a t-HfO2 (110) slab in vacuum (P42/nmc, 6 cation layers) (top and bottom surfaces each with 2 HF added per 26 Å², Miller indices of the 3.6 × 3.6 × 5.2 Å cell) was studied in LDA on r2SCAN+rVV10 geometries (remark: not checked against measurements), where its bulk energy difference ΔE, parent phase minus monoclinic (P21/c) phase equals 114.6 meV per cation.
a t-Hf0.5Zr0.5O2 (112) slab in vacuum (P42/nmc, 16 cation layers) (clean slab, Hf and Zr on alternating planes, indexed to a 3.6 × 3.6 × 5.2 Å bulk cell) was studied in one-shot HSE06 on r2SCAN+rVV10 orbitals and geometries (remark: not checked against measurements), where its bulk energy difference ΔE, parent phase minus monoclinic (P21/c) phase equals 125.9 meV per cation.
Within PBEsol on r2SCAN+rVV10 geometries, a freestanding (110)-oriented ZrO2 thin film 3 cation layers thick, cut from the ferroelectric orthorhombic Pca2_1 phase (c as the polar axis, unpassivated) (remark: not checked against measurements) is found to have a bulk energy difference ΔE, parent phase minus monoclinic (P21/c) phase of 52.3 meV per cation.